With r2SCAN meta-GGA, we obtain for TaNb6Sn (space group Pm-3) an elastic constant (C11) of 290 GPa, an elastic constant (C12) of 122 GPa and an elastic constant (C44) of 75.7 GPa.